Simulation summary

[Stillinger-Weber (force field)] monoclinic ZnCd3Hg6S4Te6 (space group Pm): V/N = 29.4 A^3/atom
[r²SCAN+rVV10] orthorhombic Mn2FeGe3 (space group Cmmm), Va_{Ge}^{×} (site 1 of 2), cell size N_atoms = 36 (remark: doubtful): total spin moment m_s of the cell = 39.3 Bohr magnetons
[rVV10] trigonal Mo2VSe2Te4 (space group P3m1), Se_{Te}^{×} (site 1 of 4), pure-element reservoirs, 36-atom supercell: E_form = -0.63 eV
[GGA-PBEsol] MnTe2 (space group Pa-3), (001) surface, 6.3 Å film: E_vac − E_F = 4.40 eV
[r²SCAN] Zr3TiNi4Ge4 (space group P-43m): bulk modulus B_0 = 151 GPa
[HSE] Ba2ThCu2Se5 (space group C2/m), neutral Th interstitial, 30-atom cell, from the pure elements (remark: doubtful: it includes the strain energy of another functional's geometry): E_form = 3.80 eV
[vdW-DF-cx] monoclinic Ge2Si5 (space group Cm), Va_{Ge}^{×} (site 1 of 4), 42-atom supercell, Si-rich conditions (remark: doubtful: it includes the strain energy of another functional's geometry): E_form = 2.41 eV
[GGA-PBEsol] tetragonal BaFeRhAs2 (space group I-4m2), (100) slab, 7.9 Å thick film (remark: doubtful): surface energy = 1.10 J/m^2
[r²SCAN+rVV10] tetragonal Hf2Co2In (space group P4/mbm): V/N = 16.3 A^3/atom
[Stillinger-Weber (force field)] Cd2Zn3Se2Te3 (space group Cm), (010) surface, 8.6 Å film: surface energy = 0.74 J/m^2
[HSE] rhombohedral Y8CSe3S4 (space group R-3m): DOS near E_F (about ±0.4 eV) = 0.296 states/eV per atom
[GGA-PBEsol] orthorhombic SrAu2SnS4 (space group I222), (010) slab, 19.0 Å thick film: calculated bandgap energy = 0.98 eV